Crystal; Space group; Case; Theory; Remark; Smallest molybdenum–molybdenum separation at maximum stress between atoms that were neighbours at zero strain [Å]; Largest separation of initially neighboring molybdenum atoms at the highest stress reached [Å]
molybdenum; Im-3m, No. 229; under [111] uniaxial compressive stress; r²SCAN; past the first instability in r2SCAN; 1.91; 3.25